First-principles data

Q: What does r2SCAN give for hexagonal LaSeF (P6_3/mmc, #194)?
A: The E_form is -3.4 eV/atom.

Task: estimate the r2SCAN result for orthorhombic NbLuN2 (Pnma, #62) (remark: without scattering by electrons; metallic, and in good metals electrons carry most of the heat; the lattice part leaves out scattering by electrons, so may be too high).
Answer: lattice thermal conductivity along the a axis at 300 K from the Boltzmann transport equation with r2SCAN 12.08 W m⁻¹ K⁻¹, lattice thermal conductivity along the b axis at 300 K (BTE, r2SCAN) 17.66 W m⁻¹ K⁻¹, lattice thermal conductivity along [001] at 300 K obtained by solving the BTE with r2SCAN force constants 9.56 W m⁻¹ K⁻¹, Tr(κL)/3 of the isotopically pure material at 300 K (BTE, r2SCAN functional) 13.11 W m⁻¹ K⁻¹ and LTC in the direction of easiest heat flow at 300 K from the phonon Boltzmann equation at the r2SCAN level 17.66 W m⁻¹ K⁻¹

Task: estimate the Boltzmann equation in r2SCAN result for ZnSc2Se4 (Fd-3m).
Answer: ratio of coherence conductivity κc to total lattice thermal conductivity κL at 300 K (BTE with the r2SCAN functional) 3.75 %, highest-to-lowest directional ratio of lattice thermal conductivity κl at 300 K obtained by solving the BTE with r2SCAN force constants 1.00, smallest principal value of the lattice thermal conductivity tensor at 300 K calculated with the r²SCAN functional 6.62 W m⁻¹ K⁻¹, mean fractional phonon linewidth at T = 300 K from r²SCAN Boltzmann transport calculations 1.39 % and r2SCAN BTE lattice thermal conductivity at 300 K, averaged over x, y and z 6.62 W m⁻¹ K⁻¹

Task: estimate the r2SCAN result for orthorhombic CoHo2C (Immm, #71) (remark: 4f moments left out).
Answer: maximum on-site magnetic moment 1.15 Bohr magnetons, μ_0M_s 0.00 T, spin polarization ratio at the Fermi energy (absolute value) 0.00 % and E(lowest non-FM order) − E(FM) -32 meV per magnetic atom

Q: What does r2SCAN give for Tc3Al2 (P4/nmm)?
A: The net spin moment is 0.0 μB/atom.

Task: estimate the HSE06 result for CaFe2O4-type In2SrO4.
Answer: calculated lowest direct bandgap 3.52 eV and calculated band gap in the presence of spin-orbit coupling 3.46 eV
In the lab, it shows a band gap of 3.6 eV (tunnel structure).

Task: estimate the HSE06+D3 result for tetragonal ErOBr (P4/nmm, #129) (remark: 4f moments left out).
Answer: net spin moment 0.0 μB/atom

Task: estimate the r2SCAN+rVV10 result for monoclinic SnCuAgTe3 (Cc, #9).
Answer: shear modulus of elasticity 17 GPa and Young modulus 45 GPa

Q: What does isotropic Eliashberg theory in r2SCAN give for orthorhombic RhLa3Se2 (Immm, #71) (spin-orbit: if heavy)?
A: The Tc from the isotropic Eliashberg equations using r2SCAN with any SOC correction applied is 0.9 K.

Q: What does r2SCAN give for a (101) slab of tetragonal Bi2O2S (I4/mmm, #139)?
A: The surface energy σ is 0.5 J/m^2.

Q: What does r2SCAN give for cubic HfAg3NaTe4 (P-43m, #215)?
A: The E_form is -0.6 eV/atom.

Q: What does r2SCAN give for a (301) slab of B27-TiB?
A: The electron work function is 4.1 eV.

Task: estimate the r2SCAN result for a (110) slab of tetragonal Al6Fe5Mn (P4/mmm, #123).
Answer: surface energy σ 1.9 J/m^2

Q: What does perturbation theory (r2SCAN) give for monoclinic GaAuTeS (Cc, #9)?
A: The high-frequency dielectric constant ε∞ used in the AMSET calculation is 8.6.

Task: estimate the r2SCAN result for rhombohedral MoF3 (R-3c, #167).
Answer: net spin moment 0.0 μB/atom

Q: What does r2SCAN0 give for tetragonal HfBa2O4 (I4/mmm, #139)?
A: The static dielectric constant ε0 is 26.